{"compound": "WC2", "space_group": "P6422, #181", "method": "DFT-PBE", "E_f [eV per atom]": 1.20}